DFT results

Si, boron-chromium pair (B_{Si}–Cr_{i}), charge 0, spin 5/2, about C3v symmetry, nucleus: Si with 4 Si at 2.34 to 2.36 Å, 4.81 Å from the atom with the most spin, mean of 3 alike by DFT-HSE06 => Voronoi spin population of the atom 0.014 electrons, atomic s spin population ρs (PAW sphere) 0.002 electrons, d-orbital spin population in the atom's PAW sphere 0.002 electrons